When monoclinic magnesium germanium phosphide (MgGeP2) (Cm, #8) is calculated with mBEEF (remark: doubtful: it includes the strain energy of another functional's geometry), the energy relative to the I-42d ordering is 159.4 meV atom⁻¹.

We ran r2SCAN on orthorhombic copper aluminum telluride (CuAlTe2) (Ama2, #40) and found that its energy relative to the I-42d ordering is 39.51 meV atom⁻¹.